Computed values

rev-vdW-DF2 predicts that the CH3C adlayer on the Si/Ti-terminated C54-TiSi2(131) surface (a < b < c) (supercell area of 1.11 nm²) has a work function at an adsorbate density of 0.9 nm⁻² of 4.17 eV, a q_Bader per adsorbate (average, 0.9 nm⁻²) of -1.45 e, a work function at an adsorbate density of 1.8 nm⁻² of 3.93 eV, a q_Bader per adsorbate (average, 1.8 nm⁻²) of -1.78 e, a work function at an adsorbate density of 2.7 nm⁻² of 3.75 eV and a q_Bader per adsorbate (average, 2.7 nm⁻²) of -1.66 e.
RPBE//r2SCAN+rVV10 gives Cl adsorbed on clean Mo(110), coverage 7.2 nm⁻² (0.84 nm² supercell) (remark: r2SCAN+rVV10 missed its lab check on level shifts) a work function of 4.37 eV and a work function change relative to the unmodified surface of -0.02 eV.
rev-vdW-DF2 gives BH/Ru(10-15) (supercell area of 1.35 nm²) (remark: the surface itself rearranges) a work function at an adsorbate density of 20.7 nm⁻² of 5.04 eV, a q_Bader per adsorbate (average, 20.7 nm⁻²) of 0.01 e, a work function at an adsorbate density of 21.4 nm⁻² of 4.83 eV, a q_Bader per adsorbate (average, 21.4 nm⁻²) of 0.01 e, a work function at an adsorbate density of 23.6 nm⁻² of 4.87 eV and a q_Bader per adsorbate (average, 23.6 nm⁻²) of 0.00 e.
r2SCAN gives an unsupported 1.24-nm-thick nanosheet with (100) faces, made of CoSi2 [No. 225] (9 atomic layers, Si-terminated on both sides, ordered F adlayer of 7.1 atoms/nm² on the top surface) (remark: this method missed its lab check on elements' work functions) an average work function of the top and bottom surfaces of 5.42 eV.